{"compound": "TaNb10", "space_group": "C2/m", "system": "+1.5% biaxial strain in the (001) plane", "method": "BEEF-vdW", "density of electronic states g(E) within roughly 0.4 eV on either side of the Fermi level [states/eV per atom]": 1.418}
{"compound": "Zn2Ta3O8", "space_group": "C2/m, no. 12", "method": "MACE-MPA-0 (machine-learned potential)", "formation energy per atom [eV atom⁻¹]": -2.27}
{"compound": "Cu2FeAlO4", "space_group": "P-31m, no. 162", "method": "PBEsol", "calculated electronic band gap [eV]": 0.00}
{"compound": "K2CdTiO4", "space_group": "I-4, no. 82", "system": "[001], [110] shear strain component = +2.25%", "method": "DD-RSH-CAM", "calculated Eg^dir [eV]": 6.824}